Computed values

Hole transport in HfCaO3 (R-3c) was studied in r2SCAN with spin–orbit coupling, where its absolute Seebeck coefficient S(T = 900 K) at doping level N = 1e+18 cm⁻³ equals 827 uV/K, its absolute Seebeck coefficient S(T = 900 K) at doping level N = 1e+19 cm⁻³ equals 629 uV/K, its absolute Seebeck coefficient S(T = 900 K) at doping level N = 1e+20 cm⁻³ equals 435 uV/K and its absolute Seebeck coefficient S(T = 900 K) at doping level N = 1e+21 cm⁻³ equals 262 uV/K. delafossite CuScO2 (R-3m) was studied in r²SCAN, where its orientationally averaged clamped-ion permittivity equals 5.50, its average static dielectric constant equals 11.9, its average polar optical phonon (POP) energy equals 69 meV and its mean energy of the phonon modes ⟨E_ph⟩ equals 43 meV. Within r2SCAN+rVV10, Al2BaTe4 (P4/nbm) (for T = 600 K) is found to have a lattice heat conductivity of 1.0 W m-1 K-1, a κ_lat without phonon-isotope scattering of 1.0 W m-1 K-1, a phonon thermal conductivity for a grain size of 100 nm of 0.82 W m-1 K-1, a lattice thermal diffusivity of 0.88 mm²/s, a constant-volume heat capacity of 1.16 MJ/(m³ K) and a C_v-weighted anharmonic phonon linewidth as % of frequency of 2.6. MgCrTi(PO4)3 (R3c) was studied in r2SCAN+U and HSE06, where its high-frequency dielectric constant equals 3.13, its phonon contribution to the static permittivity equals 6.12, its index of refraction (n) equals 1.77, its Δn equals 0.005, its reflectance R (hν < E_g) equals 0.077 and its electronic polarisability equals 21.2 Å³ per formula unit. Within r2SCAN+rVV10, α-BeCl2 (Ibam) is found to have an rms displacement of Be along the a axis at 298 K of 0.176 angstrom, an rms displacement of Be along the b axis at 298 K of 0.171 angstrom, a square root of the c-axis mean-square displacement (MSD) of Be at 298 K of 0.119 angstrom, an rms displacement of Cl along the a axis at 298 K of 0.184 angstrom, an rms displacement of Cl along the b axis at 298 K of 0.180 angstrom and a square root of the c-axis mean-square displacement (MSD) of Cl at 298 K of 0.136 angstrom. InScS3 (Cmc21) (for T = 300 K) was studied in r2SCAN+rVV10, where its cutoff frequency for 50% of the phonon heat transport in 100 nm grains equals 64 1/cm and its cutoff frequency for 90% of the phonon heat transport in 100 nm grains equals 141 1/cm. Within r²SCAN, ScAu3O6 (P-1) is found to have a frequency ω of the strongest infrared-active mode of 661 1/cm, an integrated molar absorption coefficient of the strongest IR band of 2002 km/mol, a total infrared absorption intensity of 5915 km/mol and a maximum polar-mode LO frequency ω_LO of 744 1/cm. B2 BaSe (for T = 300 K) was studied in r2SCAN+rVV10, where its lattice heat conductivity equals 2.3 W m-1 K-1, its κ_lat without phonon-isotope scattering equals 2.3 W m-1 K-1, its phonon thermal conductivity for a grain size of 100 nm equals 1.8 W m-1 K-1, its lattice thermal diffusivity equals 1.7 mm²/s, its constant-volume heat capacity equals 1.32 MJ/(m³ K) and its C_v-weighted anharmonic phonon linewidth as % of frequency equals 6.9. Within r²SCAN, Ag3VS4 (Pmn21) is found to have a maximum polar-mode LO frequency ω_LO of 485 1/cm. Within r²SCAN, SmKP2S6 (P21) is found to have a n for E ∥ (θ = 6° from z, φ = 180° from x) of 2.112, a refractive index n_b (E ∥ b) of 2.187 and a n for E ∥ (θ = 84° from z, φ = 0° from x) of 2.204. CuAg2AsO4 (P1) was studied in r²SCAN (remark: signs depend on the cell's orientation), where its piezoelectric matrix element d31 (strain-charge form) equals -6.5 pC/N, its piezoelectric matrix element d32 (strain-charge form) equals 6.3 pC/N, its piezoelectric matrix element d33 (strain-charge form) equals -1.1 pC/N, its piezoelectric matrix element d34 (strain-charge form) equals -1.6 pC/N, its piezoelectric matrix element d35 (strain-charge form) equals -4.5 pC/N and its piezoelectric matrix element d36 (strain-charge form) equals 15.4 pC/N. NiBiB3O7 (Aem2) (for T = 600 K) was studied in r2SCAN+U, where its median MFP of heat-carrying phonons equals 18 nm, its v_median of heat-carrying phonons equals 3.2 km s⁻¹ and its median relaxation time τ of the heat carriers equals 8.8 ps. garnet-type Na1.5Li1.5FeF6 was studied in r2SCAN+U, where its rms vibrational amplitude of sodium along a single axis at T = 0 K equals 0.070 angstrom, its rms vibrational amplitude of lithium along a single axis at T = 0 K equals 0.080 angstrom, its rms vibrational amplitude of iron along a single axis at T = 0 K equals 0.043 angstrom and its rms vibrational amplitude of fluorine along a single axis at T = 0 K equals 0.066 angstrom. BaSeO3 (P21/m) was studied in r²SCAN (remark: without LO-TO splitting), where its ω_max(Γ) equals 803 1/cm. Holes in Ag2HgSiTe2Se2 (C2) was studied in r2SCAN with spin–orbit coupling (remark: The undoped crystal's own electrons and holes change the coefficient by 10 μV/K or more up to 10¹⁸ per cm³ at 600 K and up to 10¹⁹ at 900 K, and the second set's often at heavier doping and lower temperature too. Those values, of which some even have their sign reversed, hang on the gap, and on giving electrons and holes the same relaxation time. r2SCAN usually makes a gap too narrow. HSE06 gives these bands a gap of 0.88 eV), where its maximum power factor per unit relaxation time (PF/τ) at 300 K equals 15 ×10¹⁰ W/(m K² s), its maximum power factor per unit relaxation time (PF/τ) at 600 K equals 36 ×10¹⁰ W/(m K² s) and its maximum power factor per unit relaxation time (PF/τ) at 900 K equals 49 ×10¹⁰ W/(m K² s). Within r2SCAN+rVV10, MnBi2S4 (Fd-3m) is found to have a vibrational free energy F_vib at T = 50 K of 29 meV atom⁻¹, a vibrational free energy F_vib at T = 100 K of 23 meV atom⁻¹, a vibrational free energy F_vib at T = 200 K of 1 meV atom⁻¹, a vibrational free energy F_vib at T = 298 K of -32 meV atom⁻¹, a vibrational free energy F_vib at T = 600 K of -177 meV atom⁻¹ and a vibrational free energy F_vib at T = 1000 K of -429 meV atom⁻¹.